{"formula": "cubic purple gold (AuAl2)", "sg": "Fm-3m", "case": "vacancy-mediated niobium diffusion, occupying the Al lattice site, associated with a missing Al atom", "xc": "DFT (r2SCAN)", "Bader charge of Nb (at the transition state) [e]": 1.09, "magnetic moment of Nb (at the transition state) [μB]": 0.59, "relaxation volume (at the transition state) [Å³]": 1.6, "shortest Nb-Au distance (at the transition state) [Å]": 2.61, "shortest Nb-Al distance (at the transition state) [Å]": 2.83}
{"formula": "cubic molybdenum (Mo)", "sg": "Im-3m", "case": "(100) cleavage through a layer of substitutional Nb on Mo sites, Nb at the cleaved surface after relaxation, Nb areal density 2.52 nm⁻², i.e. 1 per 4 in-plane primitive cells, uncharged cell, interlayer spacing 1.58 Å at the cut", "xc": "DFT (r2SCAN)", "remark": "may be of another magnetic state; r2SCAN probably overstates the clean faces' magnetism", "Bader charge of Nb [e]": 0.43, "shortest Nb-Mo distance [Å]": 2.551, "height of Nb above the outermost host atom [Å]": 0.10}